Simulation summary

Formula; Symmetry; Theory; Result
monoclinic KBeCl3; C2/m; r2SCAN+rVV10; "m_e* at 6° from a 0.43 m_0; electron m* at 6° relative to the a–b plane normal 0.44 m_0; effective mass of electrons along the crystallographic b axis 0.45 m_0"
monoclinic SrSe3; P2_1; r2SCAN+rVV10; "electron mass 6° off the c-axis 0.35 m_0; effective mass of electrons along the crystallographic b axis 0.52 m_0; electron eff. mass (6° off the (100) normal) 0.58 m_0"
triclinic Zn2Cr5(PO4)6; P-1; r2SCAN+U; "m_e* at 2° from a 1.9 m_0; m_e* at 14° from [111] 20 m_0"
CsLaHgS3; Cmcm; r2SCAN+rVV10; "electron effective mass along a 0.32 m_0; conduction-band effective mass along c 0.33 m_0; effective mass of electrons along the crystallographic b axis 0.60 m_0"
MgIn2Se4; I-42m; r2SCAN+rVV10; "electron eff. mass (ab plane) 0.16 m_0; conduction-band effective mass along c 0.20 m_0"
orthorhombic TlTiWO5F; Ima2; r²SCAN; "electron effective mass along a 1.8 m_0; conduction-band effective mass along c 2.4 m_0; effective mass of electrons along the crystallographic b axis 2.5 m_0"
C10H21ClCuN3Si; P-1; r2SCAN+rVV10; "m_e* at 17° from the (010) plane normal 1.6 m_0; m_e* at 27° from [10−1] 2.8 m_0; m_e* at 7° from [101] 3.0 m_0"
triclinic C10H16N2O9S3; P-1; r2SCAN+rVV10; "m_e* at 2° from [01−1] 6.6 m_0; electron eff. mass (9° off the (100) normal) 48 m_0"
FrLiPbO3; P21/m; r²SCAN; "effective mass of electrons along the crystallographic b axis 0.37 m_0; effective electron mass along a* 0.39 m_0; conduction-band effective mass along c 0.46 m_0"
NaAgMgF4; Imma; r²SCAN; "effective mass of electrons along the crystallographic b axis 0.60 m_0; conduction-band effective mass along c 0.66 m_0; electron effective mass along a 0.68 m_0"
monoclinic Nd3IrO7; Pm; r²SCAN; "m_e* at 3° from a 5.9 m_0; effective mass of electrons along the crystallographic b axis 49 m_0"
monoclinic Cm(NO3)(OH)2; P2_1; r2SCAN+rVV10; "effective mass of electrons along the crystallographic b axis 3.7 m_0; electron mass 11° off the c-axis 48 m_0"